Calculated properties

Task: estimate the r²SCAN result for Ag2 Cu2 K3 O8 (P-1, triclinic).
Answer: share of O p in the states at the Fermi level 76 %